DFT results

ruthenium metal (space group P6$_3$/mmc), magnesium on a ruthenium site at an I1-type (0001) stacking fault
functional: r²SCAN
remark: not checked against measurements; the reference site may not be converged
segregation energy (on the site nearest the fault plane, negative if bound): -0.353 eV

substitutional N on one Al site 2.9 Å below the Al-terminated NiAl(100) surface, N relaxes off the site
functional: BEEF-vdW on rescaled rev-vdW-DF2 geometries
remark: the same calculation in rev-vdW-DF2 missed its lab check on pure metals; run without spin, though it may be magnetic; a host atom moved far off its site; metastable, as a structure with a displaced host atom lies lower; reference state: run without spin, though it may be magnetic
segregation energy (from the like site 5.7 Å deep, negative if this site is favored): -1.17 eV

C in place of one Ti atom 1.8 Å below the Si-terminated C54-TiSi2(111) surface, axes a < b < c, C relaxes off the site
functional: r2SCAN+rVV10 on rescaled rev-vdW-DF2 geometries
remark: the same calculation in rev-vdW-DF2 missed its lab check on pure metals; the clean surface is partly reconstructed; reference state: metastable, as a structure with a displaced host atom lies lower
segregation energy (from the like site 4.7 Å deep, negative if this site is favored): -1.18 eV

silicon (space group Fd-3m), O interstitial at the (111) coherent twin boundary, charge 0
functional: r2SCAN (VASP)
remark: not checked against measurements
segregation energy (on the lowest site in the fault, negative if bound): -0.016 eV

IrSi(011) slab with one C atom substituted at the Ir site 0.6 Å below its Si-terminated surface, axes b < a < c, C relaxes off the site
functional: BEEF-vdW on rescaled rev-vdW-DF2 geometries
remark: the same calculation in rev-vdW-DF2 missed its lab check on pure metals; reference state: a whole plane shifted sideways, so it may depend on the slab's size
segregation energy (from the like site 3.5 Å deep, negative if this site is favored): -0.22 eV

aluminum arsenide (space group F-43m), Si_As at the ISF on the (111) plane, charge -1
functional: PBEsol on r2SCAN geometries
remark: not checked against measurements
segregation energy (on the site nearest the fault plane, negative if bound, from the side of the polar fault on which the guest's energy is lower): 0.023 eV
segregation energy (on the lowest site near the fault, negative if bound, from the side of the polar fault on which the guest's energy is lower): -0.003 eV

W (space group Im-3m), Cd on W's site at the top of the slip by 1/2[11-1] on (112)
functional: PBEsol on r2SCAN geometries
remark: not checked against measurements; the reference site may not be converged
segregation energy (on the site nearest the fault plane, negative if bound): -0.978 eV

gallium(III) nitride (space group P6$_3$mc), Ga-site Cd at an IDB* on the (10-10) plane, charge -1
functional: r²SCAN
remark: not checked against measurements
segregation energy (on the site nearest the fault plane, negative if bound): -0.061 eV

Cu (space group Fm-3m), Re on Cu's site at the top of the slip by 1/6[11-2] on (111)
functional: r²SCAN
remark: not checked against measurements
segregation energy (on the site nearest the fault plane, negative if bound): 0.031 eV
segregation energy (on the lowest site near the fault, negative if bound): -0.009 eV
change in the fault energy per 1% of sites (estimated for a dilute random solution): 2.3 mJ/m²

indium(III) arsenide (space group F-43m), Tl_In at the ISF on the (111) plane, charge 0
functional: PBEsol on rescaled r2SCAN geometries (VASP)
remark: not checked against measurements
segregation energy (on the site nearest the fault plane, negative if bound): 0.011 eV
segregation energy (on the lowest site near the fault, negative if bound): 0.001 eV

silicon carbide (space group P6$_3$mc), interstitial H at the (4,2) single Shockley stacking fault on the (0001) plane, 6H polytype, Zhdanov numbers counted towards the Si face, charge +1
functional: HSE06 on r2SCAN geometries
remark: not checked against measurements
segregation energy (on the lowest site in or beside the fault, negative if bound, from the side of the polar fault on which the guest's energy is lower): 0.000 eV

Mg substituting for one Co atom at a depth of 0.1 Å in Co/Si-terminated CoSi(100), Mg relaxes off the site
functional: RPBE on rescaled rev-vdW-DF2 geometries
remark: the same calculation in rev-vdW-DF2 missed its lab check on pure metals
segregation energy (from the like site 4.3 Å deep, negative if this site is favored): -1.85 eV

scandium trialuminide (space group Pm-3m), Ga replacing Sc at the coherent twin interface with (111) twin plane, a mirror twin
functional: PBEsol on rescaled r2SCAN geometries (VASP)
remark: not checked against measurements
segregation energy (on the site nearest the fault plane, negative if bound): -0.110 eV
segregation energy (on the lowest site near the fault, negative if bound): -0.183 eV

zinc(II) oxide (space group P6$_3$mc), Se_O at the (0001) I2 stacking fault, charge 0
functional: HSE06 on r2SCAN geometries
remark: not checked against measurements
segregation energy (on the site nearest the fault plane, negative if bound): -0.140 eV

Au (space group Fm-3m), Sb on Au's site at the top of the slip by 1/6[11-2] on (111)
functional: r²SCAN
remark: not checked against measurements
segregation energy (on the site nearest the fault plane, negative if bound): -0.116 eV
change in the fault energy per 1% of sites (estimated for a dilute random solution): -3.1 mJ/m²

aluminum nitride (space group P6$_3$mc), vacancy on the N sublattice at the (10-10) inversion domain wall (IDB* model), charge +1
functional: HSE06 on r2SCAN geometries
remark: not checked against measurements
segregation energy (on the site nearest the fault plane, negative if bound): -0.206 eV

germanium (space group Fd-3m), Hf replacing Ge at the coherent twin interface with (111) twin plane, charge 0
functional: HSE06 on r2SCAN geometries (VASP)
remark: not checked against measurements
segregation energy (on the site nearest the fault plane, negative if bound): -0.119 eV

gallium(III) phosphide (space group F-43m), antimony on a phosphorus site at an antiphase domain boundary lying on (110), after sliding sideways from the ideal structure, charge 0
functional: PBEsol on rescaled r2SCAN geometries (VASP)
remark: not checked against measurements; the reference site may not be converged
segregation energy (on the site nearest the fault plane, negative if bound): -0.157 eV

iridium (space group Fm-3m), Ga_Ir at the ISF on the (111) plane
functional: PBEsol on r2SCAN geometries
remark: not checked against measurements
segregation energy (on the site nearest the fault plane, negative if bound): -0.285 eV

ZnSe (space group F-43m), interstitial He at the coherent twin boundary on (111), a rotation twin, charge 0
functional: r²SCAN
remark: not checked against measurements
segregation energy (on the lowest site in the fault, negative if bound): -0.140 eV

molybdenum (space group Im-3m), Ge_Mo at the unstable stacking fault along the 1/2[11-1] slip path on (112)
functional: RPBE on r2SCAN geometries
remark: not checked against measurements
segregation energy (on the site nearest the fault plane, negative if bound): -0.796 eV

ruthenium aluminide (space group Pm-3m), chromium on a ruthenium site at an antiphase domain boundary lying on (112), with a shift of 1/2[11-1], after sliding sideways from the ideal structure
functional: PBEsol on r2SCAN geometries
remark: not checked against measurements; this method finds another magnetic state
segregation energy (on the site nearest the fault plane, negative if bound): -0.807 eV

rhodium aluminide (space group Pm-3m), titanium on a rhodium site at an antiphase domain boundary lying on (110), with a shift of 1/2[1-11], after sliding sideways from the ideal structure
functional: RPBE on r2SCAN geometries
remark: not checked against measurements; the guest's magnetic state differs between sites
segregation energy (on the site nearest the fault plane, negative if bound): -0.736 eV

gallium(III) arsenide (space group F-43m), Tl replacing Ga at the coherent twin interface with (111) twin plane, a rotation twin, charge 0
functional: HSE06 on r2SCAN geometries (VASP)
remark: not checked against measurements
segregation energy (on the site nearest the fault plane, negative if bound): -0.030 eV

Ni-terminated δ-Ni$_2$Si(100) with Si substituted for one Ni atom 0.7 Å below the surface, axes b < a < c
functional: r2SCAN+rVV10 on rescaled rev-vdW-DF2 geometries
remark: the same calculation in rev-vdW-DF2 missed its lab check on pure metals; reference state: run without spin, though it may be magnetic; reference state: a host atom moved far off its site
segregation energy (from the like site 3.8 Å deep, negative if this site is favored): -0.37 eV

niobium metal (space group Im-3m), Mg_Nb at the unstable stacking fault along the 1/2[1-11] slip path on (110)
functional: PBEsol on r2SCAN geometries
remark: not checked against measurements
segregation energy (on the site nearest the fault plane, negative if bound): -0.092 eV

gallium antimonide (space group F-43m), titanium on a gallium site at an antiphase domain boundary lying on (110), charge +1
functional: r2SCAN (VASP)
remark: not checked against measurements
segregation energy (on the site nearest the fault plane, negative if bound): 0.406 eV
segregation energy (on the lowest site near the fault, negative if bound): -0.018 eV

molybdenum disilicide (space group I4/mmm), substitutional Zr on the Mo site at a stacking fault on the (110) plane, with a shift of 1/4[1-11]
functional: RPBE on r2SCAN geometries
remark: not checked against measurements
segregation energy (on the site nearest the fault plane, negative if bound): -0.165 eV
segregation energy (on the lowest site near the fault, negative if bound): -0.235 eV

O in place of one Ti atom 2.2 Å below the TiN(100) surface, O relaxes off the site
functional: RPBE on rescaled rev-vdW-DF2 geometries
remark: the same calculation in rev-vdW-DF2 missed its lab check on pure metals; run without spin, though it may be magnetic; reference state: run without spin, though it may be magnetic
segregation energy (from the like site 4.2 Å deep, negative if this site is favored): -1.32 eV

indium(III) nitride (space group P6$_3$mc), yttrium on an indium site at an I1-type (0001) stacking fault, charge 0
functional: HSE06 on r2SCAN geometries
remark: not checked against measurements
segregation energy (on the site nearest the fault plane, negative if bound): 0.002 eV
segregation energy (on the lowest site near the fault, negative if bound): 0.002 eV

tungsten disilicide (space group I4/mmm), substitutional Mo on the W site at a stacking fault on the (110) plane, with a shift of 1/4[1-11]
functional: r²SCAN
remark: not checked against measurements
segregation energy (on the site nearest the fault plane, negative if bound): -0.067 eV

rhodium metal (space group Fm-3m), O interstitial at the (111) intrinsic stacking fault
functional: RPBE on r2SCAN geometries
remark: not checked against measurements
segregation energy (on the lowest site in the fault, negative if bound): 0.006 eV
segregation energy (on the lowest site near the fault, negative if bound): -0.029 eV